compound & system & theory & remark & E$_{seg}$,min (from a substitutional site in bulk NiAl, negative if bound) [eV] \\
\hline
Σ3 (111)[1-10] symmetric tilt CSL boundary in CsCl-type NiAl with Al substituted by Ru & solute coverage of one atom per 0.57 nm² & RPBE & not checked against measurements & -0.47 \\